Calculated properties

Q: What does r²SCAN give for MgZrGa2 [P4/mmm]?
A: The elastic tensor component C11 is 175 GPa, the elastic tensor component C12 is 35.4 GPa, the elastic tensor component C13 is 57.3 GPa, the elastic tensor component C33 is 189 GPa, the elastic tensor component C44 is 65.9 GPa and the elastic tensor component C66 is 70.6 GPa.

Q: What does r²SCAN give for YSc2Rh3 [P4/mmm]?
A: The dNN(Sc–Rh) is 2.78 angstrom and the dNN(Y–Rh) is 2.95 angstrom.

Task: estimate the r²SCAN result for Ca2UPuP4 [P2/m].
Answer: volume per atom 24 A^3/atom

Q: What does r²SCAN give for HfCuB [Cmcm]?
A: The 5d-projected electron count per Hf site in the occupied bands is 3.1, the occupied Hf 5d band center relative to the Fermi level is -2.96 eV, the 3d-projected electron count per Cu site in the occupied bands is 9.7, the occupied Cu 3d band center relative to the Fermi level is -3.40 eV, the 2p-projected electron count per B site in the occupied bands is 2.6 and the occupied B 2p band center relative to the Fermi level is -3.99 eV.

Q: What does r²SCAN give for Y3GeOS [P21/m]?
A: The E_f is -2.2 eV/atom.

Task: estimate the r2SCAN+rVV10 shifted to the HSE06 gap result for Ru4H3BC12O12 [Cm].
Answer: energy at which direct absorption first reaches 1 per micrometre 3.58 eV, computed absorption threshold measured from the band-gap energy 0.02 eV, energy at which direct absorption first reaches 10 per micrometre 3.58 eV, α_direct at λ = 589 nm 0.00 per μm and photovoltaic efficiency limit of a 0.5 μm film from direct optical transitions 0.8 %

Q: What does r2SCAN+rVV10 shifted to the HSE06 gap give for HgCd2Cl6 [C2/m]?
A: The refractive index in the long-wavelength limit is 1.91, the clamped-ion dielectric permittivity ε(∞) is 3.65, the index of refraction n for 589 nm light is 1.95, the optical birefringence (λ → ∞) is 0.047, the double refraction for 589 nm light is 0.049 and the νd is 29.

Q: What does r²SCAN give for Ca8Au2In [C2/m]?
A: The hyperbolic bandwidth is 0.00 eV and the interband ε2 averaged over 800–2500 nm is 40.